Simulation summary

| compound | symmetry | system | method | remark | result |
|---|---|---|---|---|---|
| Ba2TcS4 | I4/mmm | - | TM | - | electronic DOS in a window of about ±0.2 eV centered on the Fermi energy 0.473 states/eV per atom |
| AuCuZn$_{2}$ | No. 59 | - | HSEsol | - | electronic DOS in a window of about ±0.2 eV centered on the Fermi energy 0.199 states/eV per atom |
| CrRh$_{6}$Pt | No. 123 | - | WC | - | electronic DOS in a window of about ±0.2 eV centered on the Fermi energy 1.160 states/eV per atom; electron spin polarization in an energy window around E$_{F}$ 10.25 %; largest atomic spin magnetic moment 1.193 μ_B |
| TiIr | No. 123 | -2.4% strain along the [001] axis, no transverse cell relaxation | WC | doubtful | energy difference ΔE with respect to the unstrained lattice 10.64 meV/atom |